| compound | symmetry | system | method | result | observed |
|---|---|---|---|---|---|
| InAuNa2P2 | P-4m2 | - | DFT-PBE | calculated bandgap 0.0 eV | - |
| Sb2S3 | - | two-dimensional crystal | DFT-PBE | E_vac − E_VBM 5.7 eV | - |
| Y2HfSiO7 | Cm | -0.5% uniaxial strain along [001] | PBE0@PBE | calculated minimum direct band gap 7.350 eV | - |
| Zr3CN | R-3 | -1.6% [0001] uniaxial strain | r2SCAN+SOC | density of states within about 0.2 eV of the Fermi energy 0.709 states/eV per atom | - |
| ordered LiBr0.5Cl0.5 | Fd-3m | - | DFT-r2SCAN | ρ 2.913 g/cc; ⟨d_NN⟩ 2.620 Å; cell length a 10.56 Å | - |
| TaNbP2 | Imm2 | +2.4% biaxial strain in the (010) plane | DFT-PBE | mean atomic volume 16 Å3/atom | - |
| LaAsIn2O6 | P-3m1 | - | DFT-PBEsol | calculated bandgap 1.2 eV | - |
| ZnO | P63mc | - | DFT-PBE | electron effective mass 0.12 mₑ | ZnO (phase not stated): electron mass = 0.24 m_e (single crystal, bare mass, magnetic field perpendicular to c, cyclotron resonance) |